In3AlSb2As2 in No. 5 / HSE06 / electron effective mass m*: 0.05 m_e
PbB2S4 in I422 / r2SCAN (remark: doubtful) / electron effective mass m*: 1.16 m_e
LiScAuGa in No. 216 / MGGAC / electron effective mass m*: 0.79 m_e
Lu2CN2O2 in No. 194 / WC / electron effective mass m*: 0.66 m_e
LiAgGa2Se4 in No. 121 / r²SCAN+D3(BJ) / electron effective mass m*: 0.17 m_e
CsNbO3 in No. 160 / MS-PBEl / electron effective mass m*: 1.67 m_e
CsN3 in R-3m / mBJ / electron effective mass m*: 0.98 m_e
Cd3ZnS3Se in No. 160 / r2SCAN / electron effective mass m*: 0.15 m_e
CsKRb2Mg4P4 in I4mm / vdW-DF2 / electron effective mass m*: 0.17 m_e
YLuGa2Te6 in No. 8 / r²SCAN+D3(BJ) / electron effective mass m*: 0.27 m_e
BaMgW2O8 in No. 119 / r2SCAN / electron effective mass m*: 0.93 m_e
PbCaF4 in No. 123 / GLLB-SC / electron effective mass m*: 0.92 m_e